* otherwise clean Si(001)-2×1, with one Sb atom in the nearest like top site that isn't bonded to the site, reaction H* + H* → H2(g) (recombinative desorption) at neighbouring atoms of two dimers in one row (Si-H and Si-H), 2.36 nm² cell: rev-vdW-DF2//r2SCAN+rVV10 (remark: not checked against measurements; a bare dimer is flat rather than buckled in some state; includes a rearrangement after desorption) energy of desorption of the gaseous product -0.41 eV
* CH2N* dissociation to HCN* + H* at the (111) surface of copper: rev-vdW-DF2 (remark: this method missed its lab check) forward activation barrier from the adsorbed reactant 1.21 eV
* non-crystalline In–Ga–Zn oxide with [In]:[Ga]:[Zn] = 5:1:3, Zn atom (neighbours O at 1.89, 1.94, 1.99 and 2.02 Å; nearest metal Ga at 3.05 Å; 3.98 Å from the defect) at an O vacancy (charge +2; the missing O was bonded to 3 In and 1 Zn; nearest metals Zn at 2.1 Å, In at 2.5 Å, In at 2.8 Å, In at 2.9 Å and Zn at 3.2 Å): r²SCAN (remark: such values missed their lab check; a learned potential made the glass; includes a lasting rearrangement of the glass; the sign means little, as η is near 1) ⁶⁷Zn quadrupole coupling constant (C_Q) -18.3 MHz, asymmetry parameter of the nuclear quadrupole interaction 0.94
* thermal atomic layer deposition of TiSi2 on the Si-terminated (021) surface of C49-phase TiSi2 (lattice parameters a < c < b) using TiI4 followed by Si2H6, doses: 10 Pa for 2 s then 100 Pa for 10 s, with 5 s purges: a mean-field microkinetic model on optB88-vdW//rev-vdW-DF2 (worse than guessing on published processes) (remark: this model missed its lab check; some by-products' volatility is assumed; self-limited growth) net growth per cycle (GPC) of Si at 300 °C 1.2 atoms/nm², net growth per cycle (GPC) of Ti at 300 °C 0.61 atoms/nm², net growth per cycle (GPC) of Si at 400 °C 3.5 atoms/nm², net growth per cycle (GPC) of Ti at 400 °C 1.8 atoms/nm²
* the reaction Ru(Me-amd)* + H* → Ru* + HMe-amd* on Ru/Si-terminated CsCl-type RuSi(110), HMe-amd: N,N'-dimethylacetamidine, Me-amd: N,N'-dimethylacetamidinate: optB88-vdW//rev-vdW-DF2 (remark: the same calculation in rev-vdW-DF2 missed its lab check; only an estimate, as no saddle converged) E_TS − E_IS, with the reactants adsorbed separately as the initial state 1.19 eV
* fluorinated m-HfO2(-111), F areal density 18.3 × 10¹⁴ cm⁻², ligand transfer F* + SiCl4 → Cl* + SiFCl3, which hands Cl to a top Hf atom (originally bonded to 5 F and 3 O), 1.31 nm^2 surface supercell: RPBE//r2SCAN+rVV10 (remark: r2SCAN+rVV10 missed its lab check on barriers; other bonds change too; the product has a lower form; the starting site has a lower form; the surface is metastable, as it has a lower form) overall activation energy with desorption included, taken as the largest climb from any state to a later one 1.97 eV
* the gas-phase reaction WI5 → WI4 + I: r2SCAN-D4//PBE0-D3(BJ) bond dissociation enthalpy, ΔH_298 114.0 kJ/mol
* gaseous Fe(C4H6)(CO)3, name: (butadiene)tricarbonyliron: binary-encounter-Bethe (BEB) theory on Hartree-Fock orbitals with an ωB97M-V threshold (remark: not checked against measurements; Hartree-Fock's electronic state may differ from DFT's) total ionization cross section at an incident electron energy of 50 eV 16.7 Å², total ionization cross section at an incident electron energy of 70 eV 18.6 Å², total ionization cross section at an incident electron energy of 100 eV 19.0 Å², total ionization cross section at an incident electron energy of 200 eV 16.3 Å², total ionization cross section at an incident electron energy of 500 eV 10.2 Å², total ionization cross section at an incident electron energy of 1000 eV 6.39 Å²
* non-crystalline In–Ga–Zn oxide with [In]:[Ga]:[Zn] = 3:1:1, Ga atom (neighbours O at 1.87, 1.91 and 1.96 Å; nearest metal Ga at 2.89 Å; 1.64 Å from the defect) with the most spin in its sphere at an O vacancy holding one H (charge 0; as H on metal; the missing O was bonded to 3 In and 1 Ga; nearest metals Ga at 1.6 Å, In at 2.3 Å, In at 2.5 Å, In at 3.6 Å and Ga at 3.8 Å): r²SCAN (remark: not checked against measurements; a learned potential made the glass; it may ionize in a larger cell; this method's Ga and In couplings were 30 to 70% too small in two measured radicals; the isotropic part lacks core polarization; this form is never the stable one in HSE06) A_iso(⁶⁹Ga) 3467 MHz, principal hyperfine parameter A_ii(⁶⁹Ga), smallest by absolute value 3412 MHz, intermediate-magnitude ⁶⁹Ga A-tensor principal component 3413 MHz, ⁶⁹Ga HFC tensor principal value of greatest magnitude 3577 MHz
* In-P bond breaking by HF(aq) in InP modeled as an In(OH)2(H2O)-PH2 cluster, no further explicit waters, etchant at 1 mol/L, a path on which the metal first binds the new group: LC-ωPBE-D3(BJ)/SMD//B3LYP-D4 (remark: this method missed its lab check; includes the metal's uptake of water; the metal may hold too few waters) relative Gibbs energy of the post-reaction complex (25 °C, separated reactants as zero) -3.5 kJ/mol
* bare (111) face of platinum, MoCl5 adsorbed on a full inhibitor layer of trimethoxy(propyl)silane (bound by Si(nPr)(OMe)3 → SiC6H15O3* + ½ H2; 1.8 per nm²), simulation cell cross-section 1.67 nm²: optB88-vdW//r2SCAN+rVV10 (remark: not checked against measurements; it binds more strongly between the inhibitors; the adsorbed precursor is ionized, so this holds only at about one per cell) molecular E_ads, negative for exothermic adsorption -1.35 eV
* Pd + Hg system (two neutral atoms in free space), lowest potential curve found, separated-atom asymptote set to zero: scalar-relativistic MP2 (remark: not checked against measurements) interaction potential at an internuclear distance of 0.9 Å 470.4 eV, interaction potential at an internuclear distance of 1 Å 299.3 eV, interaction potential at an internuclear distance of 1.1 Å 194.0 eV, interaction potential at an internuclear distance of 1.2 Å 127.2 eV, interaction potential at an internuclear distance of 1.3 Å 83.06 eV, interaction potential at an internuclear distance of 1.4 Å 53.95 eV
* amorphous Si3N4 film surface with NH2 and NH site densities of 4.3 and 4.3 nm⁻², respectively, reaction N-H* + MoO2Cl2 → N-MoO2Cl* + HCl at a full inhibitor layer of butanoic acid (bound by nPrCOOH + NH2* → C4H7O2* + NH3; 4.3 per nm²), simulation cell cross-section 1.16 nm²: optB88-vdW//r2SCAN+rVV10 (remark: not checked against measurements; its edge-sharing tetrahedra may be unusually reactive; one patch of a glass that a learned potential made; the slab has a lower form) apparent barrier (transition state vs. separated reactants) 0.53 eV, energy barrier with respect to the adsorbed state 1.51 eV, energy change of reaction from isolated reactants to adsorbed products -0.19 eV, reaction energy from the separated reactants to the separated products 0.32 eV
* a-InGaO (In:Ga = 2:1), O atom (bonded to 2 In and 2 Ga; 3.19 Å from the defect) at interstitial H (charge -1; as a hydroxyl; nearest metals In at 2.4 Å, In at 2.6 Å, In at 2.7 Å, In at 2.8 Å and Ga at 3.1 Å): r²SCAN (remark: such values missed their lab check; a learned potential made the glass; metals trap two of the electrons, and in HSE06 such forms are almost never as stable as charge +1) oxygen-17 quadrupolar coupling C_Q 2.22 MHz, asymmetry parameter of the nuclear quadrupole interaction 0.86
* dissociation of adsorbed H2 into 2 adsorbed H atoms on Ir(111) at an O precoverage of 9.7 nm⁻², cell cross-section 1.03 nm^2: optB88-vdW//rev-vdW-DF2 (remark: the same calculation in rev-vdW-DF2 missed its lab check on clean surfaces' barriers; the barrier may be too high, as the path starts above the reactants' lowest state; a stray imaginary mode, so a lower structure may lie near; the layer rearranges into a higher form than its reference, and a lower one may exist; the search may have missed a lower arrangement of the layer; DFT didn't follow the whole path) forward activation barrier from the adsorbed reactant 0.47 eV, apparent activation barrier, referenced to the gas-phase reactant 0.37 eV
* monoclinic (P21/c) HfO2 with Sc on 6.25% of the cation sites and Ta on 6.25% of the cation sites, stress-free, one quasi-random Hf28Sc2Ta2O64 cell: r²SCAN (remark: not checked against measurements) E − E_Pca2_1 -61.9 meV per formula unit
* an uncharged 180° domain wall in a CuInP2S6-type monolayer of CuInP2Se6, at +4% biaxial strain, started between two rows of mobile ions, two walls per 2 cells: LDA (remark: not checked against measurements; the wall may be at a saddle, and functionals differ widely) domain wall energy (negative if stripe domains are favored) -5.95 meV/Å, polar displacement ratio u_max/u_0 (peak between walls over uniform layer) 1.03
* CCCCC(a) → CCC(a) + C2(a) at the Si-terminated NiSi2(111) surface: harmonic transition-state theory on rev-vdW-DF2 (remark: this method missed its lab check on barriers; the surface itself rearranges) log10 k_f(200 °C) in s⁻¹ 1.0, log10 k_f(300 °C) in s⁻¹ 2.9, log10 k_f(400 °C) in s⁻¹ 4.3, log10 of the site-normalized backward rate constant in s⁻¹ at unit coverages, 300 °C 7.8
* the reaction CH2OH* → HCHO* + H* on Mo/N-terminated β-Mo2N(001): harmonic transition-state theory on optB88-vdW//rev-vdW-DF2 (remark: the same calculation in rev-vdW-DF2 missed its lab check on barriers) log10 of the site-normalized backward rate constant in s⁻¹ at unit coverages, 300 °C -0.2
* decomposition of adsorbed SiClN(C(CH3)(NCH(CH3)2))(CH(CH3)2) to adsorbed SiN(C(CH3)(NCH(CH3)2))(CH(CH3)2) and an adsorbed chlorine atom on the Co/Si-terminated (100) surface of CoSi: RPBE//rev-vdW-DF2 forward activation barrier from the adsorbed reactant 0.13 eV
* one Br atom on ML h-BN (freestanding, no defects), at the TS for diffusion through the layer: RPBE-D3(0) on r2SCAN+rVV10 geometries (remark: bonds of the sheet break open) net spin moment 1 μ_B
* AlH2Br* → AlHBr* + H* on Al/Sc-terminated Al3Sc(111): RPBE//rev-vdW-DF2 (remark: this method puts whole depositions too far uphill) reaction energy for separately adsorbed reactants and products -0.55 eV
* CH3N/Ti5Si3(0001) with mixed Si/Ti termination: RPBE//rev-vdW-DF2 (remark: the same calculation in rev-vdW-DF2 missed its lab check; the program warned about an electronic state) E_form (ref. CH4(g), NH3(g), H2(g)) -0.34 eV
* gas-phase dissociative ionization e⁻ + Ru(allyl)I(CO) → RuI(CO) + allyl⁺ + 2 e⁻: B2GP-PLYP-D3(BJ)//ωB97X-D3(BJ) (remark: not checked against measurements; a ground state's spin is unsure) E_th (thermochemical, 0 K) 11.73 eV